Simulation summary

| Crystal | Symmetry | Theory | ħω_p [eV] | v_F,rms [×10⁵ m/s] | ρλ [×10⁻¹⁶ Ω m²] | Minimum plasma frequency [eV] | Maximum Drude plasma frequency [eV] | ρλ along the most favorable axis [×10⁻¹⁶ Ω m²] |
|---|---|---|---|---|---|---|---|---|
| AgTiTe3 | P21/m, #11 | r²SCAN+rVV10 | 2.79 | 4.92 | 33.1 | 2.04 | 3.52 | 21.7 |
| Th2Al | I4/mcm, #140 | r2SCAN | 3.90 | 4.07 | 14.3 | 3.48 | 4.63 | 10.2 |
| Hf5MoN6 | C2/m, #12 | r2SCAN | 5.16 | 5.56 | 11.1 | 4.07 | 6.52 | 7.35 |
| LaHfNi10 | Pmmm, #47 | r2SCAN | 3.47 | 2.95 | 14.0 | 2.83 | 3.93 | 11.0 |
| Co3Ga | P63/mmc, #194 | r2SCAN | 5.80 | 3.50 | 7.43 | 5.34 | 6.62 | 6.55 |
| BaPtBiAs | Cmcm, #63 | r²SCAN+rVV10 | 3.92 | 6.58 | 22.1 | 2.71 | 4.94 | 15.2 |
| La2Cu2SnSi | P-6m2, #187 | r2SCAN | 2.19 | 3.33 | 40.8 | 0.70 | 2.64 | 29.1 |
| Ca2MgAu2In3 | Cm | r2SCAN | 4.26 | 7.00 | 20.5 | 4.01 | 4.63 | 17.7 |
| Ag12Zn3Al | P4/mmm | r2SCAN | 7.52 | 11.5 | 10.4 | 7.31 | 7.62 | 10.0 |
| Ni2GaSi3 | C2221, #20 | r2SCAN | 4.82 | 8.93 | 19.5 | 3.54 | 5.44 | 15.9 |
| palladium monotelluride | R-3m, #166 | r²SCAN+rVV10 | 6.30 | 8.45 | 10.8 | 5.19 | 6.79 | 9.39 |
| Ba2MgAg3Zn4 | P-4m2 | r2SCAN | 4.51 | 6.14 | 15.9 | 3.42 | 4.97 | 13.2 |